First-principles data

With r²SCAN, we obtain for CoPt9Ga2 in P4/mmm a Co magnetic moment of 2.41 μ_B. With r²SCAN, we obtain for Co2Ni5Pt in Immm a Co magnetic moment of 2.04 μ_B and a Pt magnetic moment of 0.27 μ_B. Calculations on Cu3Ni4NbO12 in Im-3 with r2SCAN+U yield a Cu magnetic moment of 0.54 μ_B, a Ni magnetic moment of 1.08 μ_B and a Nb magnetic moment of 0.04 μ_B. With r2SCAN+rVV10, we obtain for Rb3CeSb2Te6 in C2/m a Ce magnetic moment of 1.05 μ_B. With r2SCAN+U, we obtain for Cs2LiCeCl6 elpasolite a Ce magnetic moment of 0.99 μ_B. With r2SCAN+rVV10, we obtain for U2ZrS6 in C2/m a U magnetic moment of 1.88 μ_B and a Zr magnetic moment of 0.04 μ_B. Calculations on CuMgRhO4 in Imma with r2SCAN+U yield a Cu magnetic moment of 0.64 μ_B and a Rh magnetic moment of -0.44 μ_B. Calculations on KLiRhCl6 in P312 with r2SCAN+rVV10 yield a Rh magnetic moment of 0.53 μ_B and a Cl magnetic moment of 0.05 μ_B. Calculations on ScPdZn4 in F-43m with r²SCAN yield a Sc magnetic moment of 0.13 μ_B and a Pd magnetic moment of 0.09 μ_B. With r²SCAN, we obtain for Nb6MoCr in I4/mmm a Mo magnetic moment of 0.03 μ_B and a Cr magnetic moment of 1.84 μ_B. With r²SCAN, we obtain for PtV3O9 in C2/c a Pt magnetic moment of 0.22 μ_B. Calculations on Ni5Pd2Pt2 in C2/m with r²SCAN yield a Pd magnetic moment of 0.29 μ_B and a Pt magnetic moment of 0.35 μ_B. Calculations on V2Ni9Sn in P4/mmm with r²SCAN yield a V magnetic moment of 0.60 μ_B. Calculations on Cs2LiPuBr6 in P-3m1 with r2SCAN+U yield a Pu magnetic moment of 4.79 μ_B. Calculations on RhPtCu2 in R-3m with r²SCAN yield a Rh magnetic moment of 0.41 μ_B and a Cu magnetic moment of 0.04 μ_B. Calculations on CaScBi in I4/mmm with r2SCAN+rVV10 yield a Sc magnetic moment of 0.54 μ_B. Calculations on K2AgPu2S6 in C2/m with r2SCAN+rVV10 yield an Ag magnetic moment of -0.21 μ_B and a Pu magnetic moment of 3.98 μ_B. Calculations on Cu2NpCl6 in P2_1/c with r2SCAN+rVV10 yield a Cu magnetic moment of -0.05 μ_B and a Np magnetic moment of 2.95 μ_B. Calculations on Fr2RbYbF6 in Fm-3m with r²SCAN yield an Yb magnetic moment of 0.96 μ_B. Calculations on CrPoBr in P3m1 with r2SCAN+rVV10 yield a Cr magnetic moment of 3.27 μ_B and a Po magnetic moment of -0.27 μ_B. Calculations on LaAg3Ti4O12 in Im-3 with r²SCAN yield an Ag magnetic moment of 0.32 μ_B and an O magnetic moment of 0.09 μ_B. Calculations on ScMn6As4 in P-6m2 with r²SCAN yield a Sc magnetic moment of 0.07 μ_B. Calculations on TiTa3Se6 in P6_322 with r²SCAN yield a Ti magnetic moment of 0.90 μ_B. Calculations on Sr2Mn2Ni15 in R-3m with r²SCAN yield a Sr magnetic moment of -0.04 μ_B and a Mn magnetic moment of 3.73 μ_B. Calculations on NaVMo2O8 in C2/m with r2SCAN+U yield a V magnetic moment of 1.50 μ_B and a Mo magnetic moment of 0.04 μ_B. With r²SCAN, we obtain for Ba2PtPuO6 in C2/m a Pt magnetic moment of -0.11 μ_B and a Pu magnetic moment of 2.13 μ_B. Calculations on NiPd3Pt12 in P4/mmm with r²SCAN yield a Ni magnetic moment of 1.11 μ_B. With r²SCAN, we obtain for Cu3TiS4 in P-43m a Cu magnetic moment of 0.14 μ_B and a S magnetic moment of 0.06 μ_B. With r²SCAN, we obtain for KNiPu2S4 in Cmcm a Ni magnetic moment of -0.85 μ_B and a Pu magnetic moment of 4.67 μ_B. Calculations on ZrCo4Sn6 in I-42m with r²SCAN yield a Zr magnetic moment of 0.05 μ_B and a Co magnetic moment of 0.29 μ_B. With r²SCAN, we obtain for V2MoCo9 in P4/mmm a V magnetic moment of -1.03 μ_B and a Mo magnetic moment of -0.34 μ_B. Calculations on BaCu(SeO4)2 in P-1 with r2SCAN+U yield a Cu magnetic moment of 0.77 μ_B.